{"formula": "orthorhombic WTi2VSe8", "sg": "Cmm2, no. 35", "xc": "WC", "net magnetic moment μ [Bohr magnetons per atom]": 0.14}
{"formula": "CaCu5-type LaCo5", "xc": "r²SCAN", "net magnetic moment μ [Bohr magnetons per atom]": 1.29, "experiment": "saturation moment per atom 1.18 μB (CaCu5 type)"}